## Ba4CaMg3Ge4 (Pm)
HSE06 results
mean atomic volume: 29.8 Å3/atom